Simulation summary

Compound, Theory, Energy difference ΔE relative to the diamond-type (A4) structure [meV/atom]
lonsdaleite Si, RPBE, 11.35